* Pb2HfTiO6 (P4mm), +1.5% biaxial strain in the (100) plane, other dimensions held: PBEsol+U hole conductivity effective mass (directional harmonic mean) 0.556 m_e, strain energy Es 5.085 meV per atom, half-trace of the in-plane stress tensor (compression negative) 3.861 GPa
* calcium gold nitride Ca2AuN (Fm-3m, cubic), at 2.5 GPa: LAK hole conductivity effective mass (directional harmonic mean) 0.281 m_e
* tin gallium selenide SnGa4Se7 (Pc, monoclinic), -0.5% uniaxial strain along [001]: r2SCAN (remark: doubtful) hole conductivity effective mass (directional harmonic mean) 1.721 m_e
* Li6S2HI (C2, monoclinic), +1.5% biaxial strain in the (001) plane: PBEsol hole conductivity effective mass (directional harmonic mean) 1.143 m_e, strain energy Es 1.113 meV per atom, half-trace of the in-plane stress tensor (compression negative) 0.736 GPa
* InGa5P3As3 (Cm, monoclinic), -1.5% biaxial strain in the (001) plane: PBEsol hole conductivity effective mass (directional harmonic mean) 0.165 m_e, strain energy Es 4.592 meV per atom, half-trace of the in-plane stress tensor (compression negative) -2.160 GPa
* scandium indium nitride ScInN2 (P-3m1, trigonal): LDA hole conductivity effective mass (directional harmonic mean) 0.409 m_e
* Na3Cl2Br (P-6m2, hexagonal): r2SCAN hole conductivity effective mass (directional harmonic mean) 1.121 m_e
* tin nitride (I-43d, cubic): revPBE+D3(BJ) hole conductivity effective mass (directional harmonic mean) 0.931 m_e, arithmetic mean of the Voigt and Reuss shear moduli 17.93 GPa, isotropic Young's modulus in the Voigt–Reuss–Hill (VRH) scheme 48.76 GPa, elastic stiffness coefficient c11 68.03 GPa, elastic stiffness coefficient c12 53.05 GPa [experimental value: Sn3N4 (γ, spinel, Fd-3m): shear modulus = 64 GPa (nanoindentation)]
* HfTi3O8 (Cm), +2% biaxial strain in the (100) plane: PBEsol hole conductivity effective mass (directional harmonic mean) 1.327 m_e, strain energy Es 6.395 meV per atom, half-trace of the in-plane stress tensor (compression negative) 4.152 GPa
* gallium selenide, freestanding sheet: PW91 (remark: doubtful) hole conductivity effective mass (directional harmonic mean) 3.132 m_e
* Ga6AlP2As5 (R3m), +2% uniaxial strain along [0001], other dimensions held: r2SCAN hole conductivity effective mass (directional harmonic mean) 0.174 m_e, strain energy Es 4.160 meV per atom, uniaxial stress σ (positive in tension) 3.093 GPa
* cubic perovskite barium titanate: GLLB-SC (remark: doubtful) hole conductivity effective mass (directional harmonic mean) 1.958 m_e
* T2-MgAl2C2 (P-3m1, trigonal), -1.2% biaxial strain in the (0001) plane: GLLB-SC hole conductivity effective mass (directional harmonic mean) 0.641 m_e
* MnMgCl2Br2 (C2/m, monoclinic): rVV10 (remark: doubtful) hole conductivity effective mass (directional harmonic mean) 1.121 m_e
* GeSi2N4 (Pm, monoclinic), +2% biaxial strain in the (001) plane, other dimensions held: GFN1-xTB (tight binding) hole conductivity effective mass (directional harmonic mean) 2.012 m_e, strain energy Es 11.39 meV per atom, half-trace of the in-plane stress tensor (compression negative) 7.433 GPa
* HfTi2ZrO8 (Pmm2), +3.6% shear strain between [010] and [001]: PBEsol hole conductivity effective mass (directional harmonic mean) 1.716 m_e, strain energy Es 1.442 meV per atom, shear stress component 1.038 GPa